First-principles data

Formula  Space group  Case  Functional  Remark  Calculated band gap [eV]  experiment
Ti9Zn3CN2  P-3m1, #164  -  r2SCAN+D3(BJ)  -  0.0  -
TiCoAl4  Amm2  (010) surface, 7.8 Å film  GGA-PBEsol  -  0.0  -
WMoS3Se  C2/m  sheet, 3 layers  HSEsol  -  1.5  -
Ge2TeSe4S2  Cm, #8  -  HSE  doubtful  0.3  -
ZrW4Mo5  P4/mmm, #123  -  HISS  -  0.0  -
La2Au4Ag3  -  (001)-oriented film, thickness ≈ 7 Å, indices referred to the ordered cell  HSE  -  0.0  -
SrAg2Te2 (001) surface  C2/c, #15  10.1 Å thick  HISS  -  2.6  -
In4B4P2Sb3As3  Fmm2, #42  -  GGA-PBEsol  -  0.0  -
Mn2ZnC  R3m, #160  -  HSE  -  0.0  -
Mg2Ir2Al (010) surface  Immm, #71  5.6 Å thick  v2-sregTM  -  0.0  -
Pt2GeSn (100) surface  Pmmn, #59  6.0 Å thick  DFT-LDA  -  0.0  -
BaCuBiAs (100) surface  P4/nmm, #129  6.5 Å thick  HSE  -  0.0  -
Mg5AgSn4  P4/mmm, #123  -  GGA-PBEsol  -  0.0  -
CaFePC  P4/nmm, #129  -  HSE  -  0.0  -
NaBeP (100) surface  P4/nmm, #129  11.2 Å thick  GGA-PBEsol  -  1.3  -
Co2MoSi3  R3m, #160  -  HSE  -  0.7  -
BaPtO3  P63mc  -  optB88-vdW  -  2.0  -
MnP-type IrSi (010) surface  -  8.1 Å thick  HSE  -  0.0  -
PtIn2  Fm-3m  -  HSE12  -  0.0  -
RhNiAl2  Fm-3m, #225  -  HSE03+SOC  -  0.0  -
C40 TiSi2 (0001) surface  -  4.4 Å thick  HSE03  -  0.0  bulk TiSi2 (face-centred orthorhombic, Fddd): band gap 0 eV (a metal, no gap)
Pd2AuCu2  Cmcm, #63  -  HSE  -  0.0  -
Ca3STe2 (10-10) surface  P6_3/mmc, #194  7.3 Å thick  HSE  doubtful: the cells may differ in a second way, such as a distortion that only some of them made, so their differences needn't come from the stated change  1.2  -
Ge4Se7O  P1, #1  -  LAK  -  1.9  -